DFT results

1. In2Ga3PAs4 (R3m), at 4 GPa: PBEsol (remark: doubtful: the gap is so narrow that the bands may be inverted) CBM effective mass 0.03 m0